Simulation summary

| Compound | Space group | System | Functional | Result |
|---|---|---|---|---|
| Br$_{2}$ISc | C2/m | ε$_{biax}$ = -1.2% in the (001) plane | HSE06+D3 | calculated smallest direct gap 3.805 eV; hole mass (harmonic mean over directions) 0.772 m_e; energy relative to the unstrained cell 1.542 meV/atom; mean in-plane stress, positive in tension -0.555 GPa |
| FeNi$_{5}$ | Pmmm | shear strain of +1.12% between the [001] and [010] directions | EAM (force field) | energy relative to the unstrained cell 0.513 meV/atom; shear stress 1.340 GPa |